crystal & symmetry & case & theory & remark & result \\
\hline
tetragonal FeCo$_{5}$Ga$_{2}$ & P4/mmm, #123 & (112) surface & r2SCAN & - & work function 4.67 eV \\
alpha-Nb$_{2}$C & Pnma, #62 & - & r2SCAN & - & V/N 14.1 A^3/atom \\
monoclinic InIrO$_{4}$ & P2$_{1}$/c, #14 & - & r2SCAN & - & ΔE$_{f}$ -1.22 eV per atom \\
tetragonal Tl$_{2}$SnSe$_{5}$ & I4/mcm, #140 & - & r2SCAN+rVV10 & - & ΔE$_{f}$ -0.34 eV per atom \\
monoclinic Mn$_{5}$O$_{8}$ & C2/m, #12 & (100) surface & r2SCAN & - & ionisation energy 4.36 eV \\
orthorhombic SiTe & Cmc2$_{1}$, #36 & - & r2SCAN+rVV10 & - & bulk modulus B 28 GPa \\
triclinic Nb$_{4}$VO$_{12}$ & P1, #1 & - & r2SCAN+U & - & bulk modulus B 90 GPa \\
rhombohedral TlBiTe$_{2}$ & R$\bar{3}$m, #166 & - & r2SCAN+rVV10 & - & ΔE$_{f}$ -0.34 eV per atom \\
tetragonal AgIn$_{3}$As$_{2}$Se$_{2}$ & P$\bar{4}$m2, #115 & - & r2SCAN+rVV10 & - & bulk modulus B 56 GPa \\
PbSb2O6-type CaSb$_{2}$O$_{6}$ & - & - & diffusion Monte Carlo on cohesion (with LDA's fixed nodes) & - & DMC atomization energy per atom 4.85 eV per atom \\
rhombohedral Ti$_{3}$O$_{2}$ & R$\bar{3}$c, #167 & - & the RPA on formation and cohesion (on r2SCAN's orbitals) & from hcp Ti & ΔE$_{f}$^RPA -2.18 eV per atom \\
triclinic Ca$_{4}$NiCo$_{3}$Si$_{8}$O$_{24}$ & P1, #1 & - & r2SCAN & - & ΔE$_{f}$ -2.77 eV per atom \\
monoclinic Gd$_{2}$W$_{4}$O$_{15}$ & P2$_{1}$/c, #14 & - & r2SCAN+U & - & calculated min. direct gap 4.52 eV \\
AgAlTe2 & I-42d & - & r2SCAN+rVV10 & - & bulk modulus B 50 GPa \\
orthorhombic Ta$_{5}$Sn & Cmmm, #65 & - & the RPA on formation and cohesion (on r2SCAN's orbitals) & from white Sn & ΔE$_{f}$^RPA -0.07 eV per atom \\
MoCoSi & Pnma & (112) surface & r2SCAN & - & work function 4.72 eV \\
monoclinic AlNbO$_{4}$ & - & (110) surface & r2SCAN & - & surface energy 0.98 J/m2 \\
YMn4Al8 & I4/mmm & - & r2SCAN+DMFT at 600 K with a fixed double counting, paramagnetic & - & DMFT gap in the paramagnetic phase 0.0 eV; maximum root-mean-square z component of the instantaneous local moment in DMFT 2.21 Bohr magnetons \\
orthorhombic Y$_{2}$CoC & Immm, #71 & - & r2SCAN & - & site magnetic moment (max.) 1.11 Bohr magnetons; saturation magnetization 0.00 T; magnitude of the spin polarization at the Fermi level 0.00 %; ferromagnetic stabilization energy relative to the lowest competing magnetic order -42 meV per magnetic atom \\
orthorhombic ScFeAl & Amm2, #38 & - & r2SCAN & - & magnetic moment 0.56 μ_B/atom \\
Hg3Bi4Sb2 & P-1 & - & HSE06 with spin-orbit coupling & - & calculated bandgap energy 0.00 eV \\
monoclinic Sr$_{2}$Cu(SeO$_{3}$)$_{2}$Cl$_{2}$ & P2$_{1}$/c, #14 & - & r2SCAN & not an altermagnet & maximum spin polarization of the current over all directions 0.00 %; maximum altermagnetic spin splitting 0.00 eV; avg. altermagnetic splitting ΔE$_{avg}$ 0.000 eV \\
orthorhombic Ti$_{2}$Cr$_{3}$Pt$_{3}$ & Pmmm, #47 & (001) surface & r2SCAN & - & surface energy 2.22 J/m2 \\
orthorhombic Al$_{2}$SnO$_{5}$ & Cmcm, #63 & - & DD-RSH-CAM with spin-orbit coupling & - & calculated bandgap energy 6.91 eV \\